DFT results

yttrium-doped AlN, hexagonal BN-like polymorph with planarity enforced, 33.3% cation-site doping, Al32Y16N48 SQS supercell, one configuration, coherent with wurtzite (0001) at +1% biaxial strain / r2SCAN+rVV10 / effective coordination number of Al: 3.5 / mean bond length of Al: 1.880 Å / effective coordination number of Y: 4.3 / mean bond length of Y: 2.205 Å / effective coordination number of N: 3.1 / mean bond length of N: 1.926 Å
gas-phase silylation Co(tmeda)Cl2 + SiHCl3 → Co(SiCl3)(tmeda)Cl + HCl, tmeda: tetramethylethylenediamine / transition-state theory with Eckart tunneling on ωB97M-V//ωB97X-D3(BJ) (remark: not checked against measurements) / log10 of the rate constant in cm³ molecule⁻¹ s⁻¹ (100 °C, high-pressure limit): -37.0 / log10 of the rate constant in cm³ molecule⁻¹ s⁻¹ (200 °C, high-pressure limit): -32.4 / log10 of the rate constant in cm³ molecule⁻¹ s⁻¹ (300 °C, high-pressure limit): -29.4 / log10 of the rate constant in cm³ molecule⁻¹ s⁻¹ (400 °C, high-pressure limit): -27.3
ZrSiO4 (space group I41/amd), Y on Zr's site next to a vacancy of O, charge 0, spin 1/2, about Cs symmetry, nucleus: Zr with 8 O at 2.11 to 2.28 Å, 3.66 Å from the atom with the most spin / PBEsol on HSE06 geometries (remark: this charge is never the stable one; the isotropic part lacks core polarization) / axial ⁹¹Zr hyperfine coupling b (A∥ = a + 2b): -2.60 MHz
clean C(100)-(2×1) surface of diamond, with symmetric dimers, after uptake of 7.9 O atoms/nm², reaction H2O(g) → O(surface) + H2(g), A = 1.01 nm² per surface cell / HSE06//r2SCAN+rVV10 (remark: r2SCAN+rVV10 missed its lab check on metals; a rebuilt layer, which a real surface needn't reach; r2SCAN+rVV10's magnetism here may be an artefact) / mean reaction energy (from zero up to this coverage): -0.19 eV
clean (-111) surface of monoclinic ZrO2, ordered monolayer of the phosphonic acid C12H24F3O3P (R-PO(OH)2 → RPO3H* + H*, R = 12,12,12-trifluorododecyl, H* on a surface anion), 2.25 molecules/nm², 1 per cell / r2SCAN+rVV10 on rev-vdW-DF2 geometries (remark: not checked against measurements; protons moved, so the layer isn't quite the equation's product) / reaction energy per molecule (from the uncoated surface and the gas, negative if favourable): -4.63 eV
Zn4SeS3 (space group P-43m, #215), Cl at an interstitial site (Cl_i), atomically ordered alloy / DD-RSH-CAM (remark: a lower state may be missing; a further charge may be stable; this method missed its lab check) / lowest stable charge: -1 e
α-cristobalite SiO2(101) with 4.9 single silanols per nm², band of the rock of CH3 bonded to N (the 2nd highest in wavenumber of 3 such; 2 modes per cell) at the reacting site after the step O-SiMe3* + ZrCp(NMe2)3 → O-Zr(C5H5)(NMe2)2* + SiMe3(NMe2) (earlier: SiMe3(NMe2) binds at O-H and loses NMe2 as HNMe2), 1.6 nm² cell / rev-vdW-DF2 (remark: such values missed their lab check in r2SCAN+rVV10; the product may have lower forms) / harmonic wavenumber (intensity-weighted mean): 1125 cm-1
a-InGaZnO4 (6.9 OH/nm²), band of the bend of OH bonded to two Zn (mixed with the twist of SiH2 bonded to two O; torsion of OH bonded to Si; the higher in wavenumber of 2 such; one mode per cell) at the reacting site after the step O-SiH3* + H2O → O-SiH2(OH)* + H2 (earlier: SiH3(NiPr2) binds at O-H and loses NiPr2 as HNiPr2), A_cell = 1.2 nm² / GGA-PBEsol (remark: not checked against measurements; one small patch, and a learned potential made the glass; the product may have lower forms) / infrared intensity (per cell, field normal to the surface): 12 km/mol